Calculated properties

Within r2SCAN, the 193Ir Mössbauer spectrum of Fe2IrSi in P4mm is found to have an Ir isomer shift δ (vs. Ir metal) of -0.28 mm/s.
Within r2SCAN, Ir-193 Moessbauer spectrometry of Sr2IrPt3Si4 in P-4m2 is found to have an Ir isomer shift δ (vs. Ir metal) of -0.24 mm/s.
Ir-193 Moessbauer spectrometry of LaIr3Si7 in R-3c was studied in r2SCAN, where its Ir isomer shift δ (vs. Ir metal) equals 0.33 mm/s.
Ir-193 Moessbauer spectrometry of PdIrSbO6 in P-31c was studied in r2SCAN, where its Ir isomer shift δ (vs. Ir metal) equals -0.32 mm/s.
Within r2SCAN, the 193Ir Mössbauer spectrum of CaAg2IrF8 in P2/m is found to have an Ir isomer shift δ (vs. Ir metal) of -2.02 mm/s.
Within r2SCAN, Ir-193 Moessbauer spectrometry of ZrIrSi in P-62m is found to have an Ir isomer shift δ (vs. Ir metal) of 0.16 mm/s.
Ir-193 Moessbauer spectrometry of Rb2KIrH6 in Fm-3m was studied in r2SCAN, where its Ir isomer shift δ (vs. Ir metal) equals -0.03 mm/s and its QS(Ir) equals 0.00 mm/s.
Within r2SCAN, Ir-193 Moessbauer spectrometry of YIrZn11 in C2/m is found to have an Ir isomer shift δ (vs. Ir metal) of -0.44 mm/s.
Within r2SCAN, Ir-193 Moessbauer spectrometry of Ti2RuIr in P4/mmm is found to have an Ir isomer shift δ (vs. Ir metal) of 1.40 mm/s.
Ir-193 Moessbauer spectrometry of Mg2FeIrGe2 in Ibam was studied in r2SCAN, where its Ir isomer shift δ (vs. Ir metal) equals -0.63 mm/s.
Ir-193 Moessbauer spectrometry of EuIr3Ge7 in R-3c was studied in r2SCAN, where its Ir isomer shift δ (vs. Ir metal) equals -0.27 mm/s.
Within r2SCAN, Ir-193 Moessbauer spectrometry of Na3Pd3IrO8 in C2/m is found to have an Ir isomer shift δ (vs. Ir metal) of 0.07 mm/s.
Within r2SCAN, Ir-193 Moessbauer spectrometry of CuPdIrS4 in Imma is found to have an Ir isomer shift δ (vs. Ir metal) of -0.52 mm/s.
Within r2SCAN, Ir-193 Moessbauer spectrometry of WNi4Ir in F-43m is found to have an Ir isomer shift δ (vs. Ir metal) of 0.13 mm/s and a QS(Ir) of 0.00 mm/s.
The 193Ir Mössbauer spectrum of BaSrNiIr in R3m was studied in r2SCAN+rVV10, where its Ir isomer shift δ (vs. Ir metal) equals 2.17 mm/s.
The 193Ir Mössbauer spectrum of Y2RuIrIn in Imm2 was studied in r2SCAN, where its Ir isomer shift δ (vs. Ir metal) equals 1.74 mm/s.